Calculated properties

| compound | space group | functional | net moment without the 4f moments of Pm and Sm [μB per formula unit] |
|---|---|---|---|
| Ce2PmSm3N6 | #12 | r²SCAN | 0.00 |